At the r²SCAN level, interstitial O in amorphous In-Ga-Zn oxide (In:Ga:Zn = 3:1:2) (mean over sites) (remark: a learned potential made the glass; not checked against measurements; it may sooner change its charge at most sites; a lower hop is often missed) shows a lowest single-hop barrier (charge 0, the O-O bond passes to another pair of O) of 1.00 eV.